DFT results

formula, system, theory, remark, result
diffusion of the pair of substitutional Fe and a vacancy on Ti sites along the Σ13 (510)[001] symmetric tilt grain boundary in rock-salt TiN, -, r²SCAN, not checked against measurements, "diffusion barrier along [001] 2.71 eV; diffusion barrier along [1-50] 3.61 eV; minimum migration barrier over directions, relative to the bulk value -0.51 eV; migration barrier in the easiest direction minus the bulk's, plus the segregation energy -1.38 eV"
"layered hexagonal phase of Al0.75Sc0.25N with hafnium on 6.25% of the cation sites and a compensating cation-vacancy concentration of 2.08% of those sites, constrained to stay flat", "epitaxially strained to the (0001) plane of the wurtzite phase at -2% biaxial strain, single Al32Sc12Hf3N48 SQS", r²SCAN+rVV10, -, average Bader charge per Al atom 2.52 e; average Bader charge per Sc atom 1.85 e; average Bader charge per Hf atom 2.33 e; average Bader charge per N atom -2.28 e